First-principles data

With PET-MAD-S 1.6 (machine-learned potential), we obtain for Mg4S2SeTe (P4mm, no. 99) a modulus of rigidity (Hill average) of 35.54 GPa, a polycrystalline Young's modulus (Hill) of 87.57 GPa, a C11 of 121.0 GPa, a C12 of 27.66 GPa, a C13 of 35.56 GPa and a C33 of 66.21 GPa.
Calculations on CdK2SiSe4 (I-42m, no. 121) (lattice fixed to that of Ag2CdSiSe4) with HSEsol yield a calculated minimum direct band gap of 2.681 eV.
Calculations on Mo2MnVPt4 (Cmmm) with PBEsol yield a DOS within ~0.2 eV of EF of 0.795 states/eV per atom, a spin polarization near the Fermi level of 7.34 % and a maximum spin magnetic moment on a single atom of 2.879 Bohr magnetons.
Calculations on ordered Sc0.625Al0.375N (R-3m, no. 166) with r²SCAN yield an E_form of -1.84 eV/atom.
Calculations on InGaP2 (R3m) with SCAN yield a calculated band gap of 1.06 eV. As measured, InGaP2 (phase not stated) has a band gap of 1.83 eV (p-type layer in tandem cell).
Calculations on AlGaAsSb (Pmm2, no. 25) with PBEsol on HSE06 bands+SOC yield an orientation-averaged electron mobility at room temperature of 2041 cm² V⁻¹ s⁻¹, an electron mobility μn (avg. in strained plane, T = 300 K) of 1844 cm² V⁻¹ s⁻¹, an electron mobility μ⊥ (perpendicular to the strained plane, T = 300 K) of 2435 cm² V⁻¹ s⁻¹, a directionally averaged hole mobility at room temperature of 663.8 cm² V⁻¹ s⁻¹, a μh (strain-plane average, 300 K) of 748.0 cm² V⁻¹ s⁻¹ and a hole mobility perpendicular to the strained plane at room temperature of 495.3 cm² V⁻¹ s⁻¹.
Calculations on SiSe2 (I-42d) with RS-DDH yield a calculated band gap of 3.53 eV. Experiment gives SiSe2 (phase not stated) a band gap of 2.4 eV.
Calculations on CsNbO3 (cesium niobate) (R3m, no. 160) with r2SCAN+D3(BJ)-ATM yield an ε(0) of 11.3.
With HSE06, we obtain for La2SrS2F4 (I4/mmm, no. 139) ((001) in-plane biaxial strain of +0.5%) a calculated band gap of 2.75 eV.
Calculations on SiSSe (C2/m, no. 12) ((001) in-plane biaxial strain of -4.5%) with HSE06+D3 yield a calculated minimum direct band gap of 3.616 eV, a strain energy per atom of 24.27 meV atom⁻¹ and an average in-plane stress (tensile positive) of -3.238 GPa.
Calculations on In2Pd3Sc2 (R-3m, no. 166) with MACE-MPA-0 (machine-learned potential) yield a volume per atom of 19.4 Å3/atom.
Calculations on Zn3Cd4S6Se (R3m, no. 160) (pressurized to 4 GPa) with vdW-DF2 yield a volume per atom of 24.0 Å3/atom.
With r²SCAN, we obtain for Ga4Sb3P (P-43m) a lowest optical phonon frequency at Γ (imaginary shown as negative) of 64.20 cm-1.
With HSE06, we obtain for Cs2Ta2TeSSe4 (P1) a calculated band gap of 0.56 eV.
With r²SCAN, we obtain for GaIn3P3Sb (R3m, no. 160) a directional harmonic mean hole mass ⟨1/mh*⟩⁻¹ of 0.131 m_e.
With HSE06, we obtain for Co2MoW2Ta (Fmm2, no. 42) an E_form of 0.20 eV/atom.